Simulation summary

SrRuFeGe₂ (I-4m2, tetragonal), (100) facet, 6.1 Å slab by DFT-r2SCAN -> ⟨dNN⟩ 2.574 Å, slab thickness d between the centres of the outermost atoms 4.376 Å, min. internuclear distance 2.376 Å
TiRhCu₄ (F-43m, cubic) by DFT-r2SCAN -> lattice parameter a 6.693 Å
Mn₄BeSn₇ (Cm, monoclinic), pair in the close arrangement by DFT-HSE06 (remark: doubtful: it includes the strain energy of another functional's geometry) -> pair interaction energy E_int (negative values indicate attraction) -0.183 eV
Pd6ZnIn5 (C2/m), (010) surface, 13.7 Å film by DFT-r2SCAN (remark: doubtful: the k-mesh, or the interpolation on it, may be too coarse) -> near-Fermi-level density of states (DOS, window half-width ≈ 0.2 eV) 0.388 states/eV per atom
Ti₆Al₂P (P-62m, hexagonal), neutral titanium vacancy (VTi) (13-fold site), 54-atom host supercell by DFT-r2SCAN -> near-Fermi-level density of states (DOS, window half-width ≈ 0.4 eV) 0.870 states/eV per atom
NaLi₃PtO₄ (Cm, monoclinic) by OFR2 (remark: doubtful: it includes the strain energy of another functional's geometry) -> ΔE_mix vs. I4/m Li₄PtO₄ and I4/m Na₄PtO₄ 35.80 meV per atom
CsTiSe₂ (C2/c, monoclinic) by DFT-HSE06 -> ΔHf -1.45 eV atom⁻¹
Ca4BiTe2I (I4/mmm), Sn substituting for Bi, 1 in 4 by DFT-HSE06 (remark: doubtful: the cells may be in different spin or electronic states, so their differences needn't come from the stated change) -> computed maximum bandgap in the neighbourhood of the Fermi energy 0.911 eV, computed gap between the highest occupied and lowest unoccupied levels 0.000 eV
K2AuAgO4 (Amm2), (010) surface, 6.4 Å film by DFT-r2SCAN -> ionization potential (IP) 4.11 eV
Ni2AuZn (P4/mmm), Hg substituting for Zn, 1 in 8 by DFT-r2SCAN (remark: doubtful) -> energy of substitution 1.28 eV
As3Se4, Sb substituting for As (site 1 of 2) in a sheet, 1 in 12 by DFT-PBEsol -> energy of substitution -0.14 eV
Ti₄Nb₄Rh (I4/mmm, tetragonal), (110) facet, 13.6 Å slab by HISS -> computed band gap Eg 0.00 eV
FeIr₂Pd (R-3m, rhombohedral), (11-20) facet, 5.4 Å slab by DFT-PBEsol -> surface formation energy 2.82 J m⁻²
ordered BiSbS₁.₅Te₁.₅ (P2/m, monoclinic), two-dimensional crystal, layer number N = 1 by rVV10 -> cleavage energy 0.39 J m⁻²
LiVSe₂ (R3m, rhombohedral), (11-20) facet, 16.8 Å slab by DFT-r2SCAN -> ionization potential (IP) 4.68 eV
CoO₈Cl₂ (R-3, rhombohedral), two-dimensional crystal, layer number N = 1 by HISS -> net spin moment 0.27 Bohr magnetons per atom
KAgRuF₆ (P312, trigonal) by DFT-PBEsol -> largest atomic spin magnetic moment 1.235 Bohr magnetons
double perovskite MgLa₂GeO₆, aluminum substitutional on germanium (AlGe), 1/4 substitution by optB86b-vdW (remark: doubtful: it includes the strain energy of another functional's geometry) -> energy of substitution -1.70 eV
LiTl4F5 (I4/m), O substituting for F (2-fold site), 1 in 15 by DFT-HSE06 (remark: doubtful: it includes the strain energy of another functional's geometry) -> energy of substitution 4.29 eV
CaLa2ZrO6 (R-3) by MACE-MPA-0 (machine-learned potential) (remark: without LO-TO splitting) -> highest Γ-point phonon frequency 630 cm-1
FeCoPd2 (I4/mmm), (100) surface, 5.6 Å film by DFT-PBEsol (remark: doubtful: the result may have an error that comes from the set-up or the analysis) -> largest atomic spin magnetic moment 3.260 Bohr magnetons
Sr₂CrNbO₆ (C2/m, monoclinic), fluorine substitutional on oxygen (FO) (5-fold site), 1/18 substitution by DFT-r2SCAN (remark: not the ground state) -> total spin moment per cell 8 Bohr magnetons, largest atomic spin magnetic moment 2.403 Bohr magnetons
4H-lead iodide (P6₃mc, hexagonal), two-dimensional crystal, N = 4 layers by r2SCAN+rVV10 -> EA 3.82 eV
In₅GaTeSe₅ (Cm, monoclinic) by DFT (LDA) (remark: doubtful: the gap is so narrow that the bands may be inverted) -> directionally averaged hole effective mass (harmonic mean) 0.093 m_0